Crystal & Symmetry & Theory & Total magnetic moment per atom [μB per atom] \\
\hline
TlCrF$_{6}$ & R-3 & TASK & 0.4 \\